Simulation summary

Q: What does r2SCAN meta-GGA give for Co at the Σ11 STGB (boundary plane (113), tilt axis [11̄0]) in fcc Ir (substituting for Ir, 1.17 solute atoms per nm²)?
A: The nearest-neighbor Co-Ir distance (shortest) is 2.53 angstrom, the Bader charge on the cobalt solute is 0.60 e, the GB expansion along the plane normal, referenced to the clean GB is -0.02 angstrom and the Co dopant magnetic moment is 1.98 Bohr magnetons.